Calculated properties

Task: estimate the r²SCAN result for Sr2YIn3 (space group Cmmm).
Answer: 4d orbital population per Y atom (occupied states) 2.0, mean energy of the filled yttrium 4d states measured from the Fermi level -2.03 eV, 5s orbital population per In atom (occupied states) 1.5, mean energy of the filled indium 5s states measured from the Fermi level -5.41 eV, 5p orbital population per In atom (occupied states) 2.5 and mean energy of the filled indium 5p states measured from the Fermi level -1.61 eV

Task: estimate the r²SCAN result for SrCePuN3 (space group P21/m).
Answer: on-site magnetic moment m_Ce 0.26 μ_B and on-site magnetic moment m_Pu 4.02 μ_B

Task: estimate the r²SCAN result for La2MnTiS6 (space group P21/c).
Answer: 5d orbital population per La atom (occupied states) 1.7, 4f orbital population per La atom (occupied states) 0.2, band center ε_4f − E_VBM of occupied La states -1.94 eV, 3d orbital population per Mn atom (occupied states) 5.3, band center ε_3d − E_VBM of occupied Mn states -2.83 eV and 3d orbital population per Ti atom (occupied states) 2.6

Q: What does r2SCAN+rVV10 give for CsCe2Se5 (space group Cmcm)?
A: The nearest-neighbour Se–Se distance is 2.36 angstrom, the nearest-neighbour bond length d(Ce–Se) is 2.86 angstrom and the nearest-neighbour bond length d(Cs–Se) is 3.71 angstrom.

Task: estimate the r²SCAN result for Pd3As (space group I-4) (remark: metallic, and in good metals electrons carry most of the heat).
Answer: bulk modulus divided by modulus of rigidity 6.69, longitudinal sound velocity v_L 4.29 km/s, S-wave velocity V_S 1.51 km/s, mean sound velocity v_m 1.72 km/s, T_D 206 K and minimum lattice contribution to the thermal conductivity 0.66 W/m·K

Q: What does r²SCAN give for Ni2CuZn8 (space group C2/m)?
A: The width of the hyperbolic region is 0.00 eV and the average interband ε₂ between 800 and 2500 nm is 32.

Q: What does r²SCAN give for La2PtCu3 (space group Pmm2)?
A: The mean atomic volume is 21.2 Å^3/atom.

Q: What does r2SCAN+rVV10 give for Rb2Na2TeS (space group P4mm)?
A: The conduction-band effective mass is 0.28 m_0.

Q: What does r2SCAN+rVV10 give for NiS6F2 (space group C2/m)?
A: The elastic modulus c46 is 7.0 GPa.

Q: What does r²SCAN give for Y2Zn6Al (space group C2/m)?
A: The width of the hyperbolic region is 0.00 eV and the average interband ε₂ between 800 and 2500 nm is 44.

Task: estimate the r²SCAN result for W3Mo (space group Cmcm).
Answer: electric field gradient V_zz at Mo 0.15 ×10²¹ V/m², (V_xx − V_yy)/V_zz at the Mo site 0.87, absolute value of the nuclear quadrupole coupling constant of molybdenum 0.080 MHz and highest Mo NQR frequency 0.022 MHz

Task: estimate the r²SCAN result for Sr4GeN4 (space group C2/c).
Answer: ⟨V_Bader⟩(Sr) 18.9 Å^3, ⟨V_Bader⟩(Ge) 10.4 Å^3 and ⟨V_Bader⟩(N) 19.4 Å^3